DFT results

In experiments on unstrained ZnS (wurtzite 2H, P63mc), the density is 4.09 g/cm³ (X-ray density). In experiments on unstrained ZnS (wurtzite, P63mc), a = 3.814, c = 6.258 Å (metastable phase, stable above 1020 C). At the GGA-PBE level, hexagonal zinc sulfide ((0001) in-plane biaxial strain of -1%) shows an a-axis length of 3.808 Å, a length of lattice vector c of 6.344 Å, a volumetric mass density of 4.062 g/cc, a mean nearest-neighbour (NN) spacing of 2.344 Å, a shortest Zn–X distance (X in the first shell) of 2.344 Å and a maximum first-shell bond length around zinc of 2.358 Å.

At the GGA-PBEsol level, ScPb2PTe6 (Fm-3m) shows a density of states within about 0.2 eV of the Fermi energy of 0.431 states/eV per atom.

At the LDA level, MgCdPI (P3m1) (+0.5% biaxial strain in the (0001) plane) shows a minimum optical phonon frequency ω_min at the Γ point (imaginary modes negative) of 30.81 cm^-1.

According to GGA-PBEsol, BaAg2HfTe4 (Cmm2) (at 4 GPa) (remark: doubtful) has a hole effective mass (harmonic mean over directions) of 0.431 mₑ.